First-principles data

Within r2SCAN+rVV10, the reaction N-H* + [Cu(iPr-amd)]2 → N-Cu2(iPr-amd)* + HiPr-amd (first ligand exchange; iPr-amd = N,N'-diisopropylacetamidinato) on NH2/NH-terminated β-Si3N4(0001) (6.0 and 6.0 nm⁻², respectively) (cell area 1.50 nm²) is found to have a length of the new copper–nitrogen bond in the reaction product of 1.84 angstrom.